Simulation summary

Calculations on Mg and Ti co-doped wurtzite AlN (8.33% and 8.33% of cation sites, respectively) ((0001)-oriented film at +3% biaxial strain, single Al40Mg4Ti4N48 special quasirandom structure, monodomain) with r2SCAN+rVV10 (remark: this method missed its lab check) yield a d33,eff of a clamped film along the film normal of 12.34 pm/V.
Calculations on Al-doped polar orthorhombic Hf0.5Zr0.5O2 (Pca2₁) with Al on 12.5% of cation sites and charge-compensating vacancies on 3.12% of O sites (stress-free, one Hf14Zr14Al4O62 SQS, monodomain, 1 = long axis, 3 = polarization direction with fluorite as the nonpolar reference) with r2SCAN+rVV10 (remark: not checked against measurements; the polar phase is strongly distorted; a more distorted form of the stress-free polar phase is lower; linear only in small strains) yield an effective piezoelectric coefficient d33,f of a clamped film along c of -9.07 pm/V.